DFT results

## HfGe2Si3N8 [R-3m, No. 166]
HSE results
calculated widest gap near the Fermi level: 2.337 eV
calculated gap between filled and empty levels: 2.337 eV

## PbZn3S4 [P-43m, No. 215], Zn-site B, sublattice concentration 1/12
HSE results
calculated widest gap near the Fermi level: 1.362 eV
calculated gap between filled and empty levels: 0.000 eV